Calculated properties

the potassium copper sulfide KCuS [Cmcm] was studied in HSE06 hybrid DFT, where its theoretical band-gap energy equals 2.61 eV.
the mercury zinc oxide Hg<sub>2</sub>ZnO<sub>3</sub> [Pc] was studied in r²SCAN+rVV10, where its theoretical band-gap energy equals 1.20 eV.
carbon disulfide [P4<sub>2</sub>/nmc] was studied in vdW-DF-cx, where its theoretical band-gap energy equals 0.00 eV.
Li4Mg3HgHf2O10 [C2] was studied in HSE06 hybrid DFT, where its theoretical band-gap energy equals 4.10 eV.
intermetallic VMn [Pm-3m] was studied in r2SCAN meta-GGA, where its theoretical band-gap energy equals 0.00 eV.
In experiments on Mg2SiO4 (forsterite, Pnma), the band gap is 8.4 eV (single crystal). magnesium orthosilicate [P1] was studied in an optimally tuned hybrid, where its theoretical band-gap energy equals 6.29 eV.
Within r2SCAN meta-GGA, the strontium ruthenium oxide Sr<sub>11</sub>Ru<sub>10</sub>O<sub>33</sub> [P-1] is found to have a theoretical band-gap energy of 0.27 eV.
Within r2SCAN meta-GGA, the calcium lanthanum nitride Ca<sub>3</sub>La<sub>2</sub>N<sub>4</sub> [Cm] is found to have a theoretical band-gap energy of 0.19 eV.
chromium(III) fluoride [R-3c] was studied in r²SCAN+U, where its theoretical band-gap energy equals 3.97 eV.
the barium magnesium antimonide BaMg<sub>2</sub>Sb<sub>2</sub> [P-3m1] was studied in HSE06 hybrid DFT, where its theoretical band-gap energy equals 1.37 eV.
AgOF [P-1] was studied in HSE06 hybrid DFT, where its theoretical band-gap energy equals 1.77 eV.
the lutetium oxide Lu<sub>3</sub>O<sub>4</sub> [Pnma] was studied in r2SCAN meta-GGA, where its theoretical band-gap energy equals 0.47 eV.
the strontium dysprosium osmium oxide Sr<sub>2</sub>DyOsO<sub>6</sub> [C2/m] was studied in HSE06 hybrid DFT (remark: 4f levels left out), where its theoretical band-gap energy equals 2.15 eV.
intermetallic Ni<sub>2</sub>Pd<sub>2</sub>Pt [I4/mmm] was studied in r2SCAN meta-GGA, where its theoretical band-gap energy equals 0.00 eV.
Within r²SCAN+rVV10, the silver manganese gallium telluride AgMn<sub>2</sub>GaTe<sub>4</sub> [C2] is found to have a theoretical band-gap energy of 0.91 eV.
Measurements on SiO2 (amorphous, fused silica) find a band gap of 9.0 eV (298 K). SiO2 [Ia-3] was studied in evGW0, where its theoretical band-gap energy equals 10.26 eV.
the cesium strontium telluride Cs<sub>2</sub>SrTe<sub>2</sub> [Ibam] was studied in r2SCAN meta-GGA, where its theoretical band-gap energy equals 2.51 eV.
Within r²SCAN+rVV10, Tl<sub>3</sub>In<sub>2</sub>O<sub>5</sub>(OH)<sub>5</sub> [Pmn2<sub>1</sub>] is found to have a theoretical band-gap energy of 0.93 eV.
Ge3WN4 [P-1] was studied in r2SCAN meta-GGA, where its theoretical band-gap energy equals 0.00 eV.
bismuth uranate [P-3m1] was studied in HSE06 hybrid DFT, where its theoretical band-gap energy equals 2.68 eV.
Within r²SCAN+rVV10, the yttrium cobalt selenide Y<sub>2</sub>Co<sub>2</sub>Se<sub>5</sub> [Cm] is found to have a theoretical band-gap energy of 0.93 eV.
suolunite (Ca<sub>2</sub>Si<sub>2</sub>O<sub>5</sub>(OH)<sub>2</sub>·H<sub>2</sub>O) was studied in HSE06 hybrid DFT, where its theoretical band-gap energy equals 7.07 eV.
Within r²SCAN+U+rVV10, BaNi2Fe8O13(TeO3)2 [R3] is found to have a theoretical band-gap energy of 2.29 eV.
Within r²SCAN+rVV10, Hg<sub>2</sub>OS [R3m] is found to have a theoretical band-gap energy of 1.20 eV.
Sc(AsF<sub>6</sub>)F<sub>2</sub> [P2<sub>1</sub>/c] was studied in r²SCAN+rVV10, where its theoretical band-gap energy equals 6.17 eV.
Within HSE06 hybrid DFT, Th3Ga2S2 [Immm] is found to have a theoretical band-gap energy of 0.00 eV.
the chromium titanium oxide Cr<sub>2</sub>TiO<sub>6</sub> [P2<sub>1</sub>] was studied in r²SCAN+U, where its theoretical band-gap energy equals 0.00 eV.
intermetallic Co<sub>2</sub>Ni<sub>3</sub>In [P2<sub>1</sub>/m] was studied in r2SCAN meta-GGA, where its theoretical band-gap energy equals 0.00 eV.
the lanthanum rhenium oxide La<sub>2</sub>Re<sub>3</sub>O<sub>9</sub> [I23] was studied in HSE06 hybrid DFT, where its theoretical band-gap energy equals 1.72 eV.
Mg3ZnO4 [Pm-3m] was studied in HSE06 hybrid DFT, where its theoretical band-gap energy equals 4.21 eV.
Within r2SCAN meta-GGA, the strontium yttrium tin nitride Sr<sub>2</sub>YSnN<sub>3</sub> [P2<sub>1</sub>/m] is found to have a theoretical band-gap energy of 0.79 eV.
In<sub>2</sub>Hf<sub>2</sub>(Se<sub>2</sub>)(P<sub>2</sub>Se<sub>6</sub>)Se<sub>4</sub> [P-1] was studied in r²SCAN+rVV10, where its theoretical band-gap energy equals 1.13 eV.